Simulation summary

When the (100) surface plane of GdPt2Si2 (space group P4/nmm) is calculated with r²SCAN+rVV10, the γ_surf is 1.63 J/m^2.
We ran r2SCAN meta-GGA on the (10-11) surface plane of ZrFe3 (space group R-3m) and found that its γ_surf is 2.40 J/m^2.
We ran r2SCAN meta-GGA on the (01-12) surface of Sc3Cu2Ga (space group P-3m1) and found that its γ_surf is 1.49 J/m^2.
When the (013) surface of Y2Ni2Sn (space group Immm) (no spin) is calculated with r²SCAN+rVV10, the γ_surf is 1.56 J/m^2.
When the (20-1) surface plane of NaAu4Ga2 (space group P21/c) is calculated with r2SCAN meta-GGA, the γ_surf is 0.72 J/m^2.
We ran r2SCAN meta-GGA on the (031) surface plane of Nb7Mo2 (space group Immm) and found that its γ_surf is 2.41 J/m^2.
We ran r2SCAN meta-GGA on the (100) surface plane of Ag2SiSe3 (space group Cmc21) and found that its γ_surf is 0.12 J/m^2.
We ran r2SCAN meta-GGA on the (221) surface plane of AuCu3-type YSn3 and found that its γ_surf is 0.50 J/m^2.
When the (001) surface plane of La2Ni4CuSb3 (space group P-4m2) (no spin) is calculated with r2SCAN meta-GGA, the γ_surf is 1.13 J/m^2.
When the (211) surface plane of Ba2S3 (space group I41md) is calculated with r2SCAN meta-GGA, the γ_surf is 0.49 J/m^2.
When the (10-10) surface plane of SrTa4O11 (space group P6322) is calculated with r2SCAN meta-GGA, the γ_surf is 1.23 J/m^2.
When the (10-10) surface plane of zirconium thallium carbide (space group P63/mmc) is calculated with r2SCAN meta-GGA, the γ_surf is 1.70 J/m^2.
When the (211) surface plane of ZnInAlS4 (space group I-4) is calculated with r2SCAN meta-GGA, the γ_surf is 0.66 J/m^2.
We ran r²SCAN+rVV10 on the (001) surface of Hg3In4S (space group Cmmm) and found that its γ_surf is 0.55 J/m^2.
When the (10-10) surface plane of Zr6CuBi2 (space group P-62m) is calculated with r2SCAN meta-GGA, the γ_surf is 1.42 J/m^2.
When the (02-21) surface plane of La3NiAu3 (space group R-3) (no spin) is calculated with r²SCAN+rVV10, the γ_surf is 1.10 J/m^2.
When the (100) surface of MgZnS2 (space group Pna21) is calculated with r²SCAN+rVV10, the γ_surf is 0.67 J/m^2.
When the (11-1) surface plane of Ge(TeO3)2 (space group P21/c) is calculated with r2SCAN meta-GGA, the γ_surf is 0.70 J/m^2.
When the (023) surface plane of Y4ZnS2 (space group Cmcm) is calculated with r2SCAN meta-GGA, the γ_surf is 1.02 J/m^2.
When the (011) surface plane of Li3Ni4Cu (space group Pmna) is calculated with r2SCAN meta-GGA, the γ_surf is 1.42 J/m^2.
When the (20-1) surface of BaMgCoN2 (space group C2/m) is calculated with r2SCAN meta-GGA, the γ_surf is 0.38 J/m^2.
We ran r2SCAN meta-GGA on the (130) surface plane of CaCuIn2 (space group Cmcm) and found that its γ_surf is 0.78 J/m^2.
We ran r²SCAN+rVV10 on the (132) surface of Cd4BeSe5 (space group I-4) and found that its γ_surf is 0.50 J/m^2.
We ran r2SCAN meta-GGA on the (1-11) surface of MnFeB (space group C2/m) and found that its γ_surf is 2.72 J/m^2.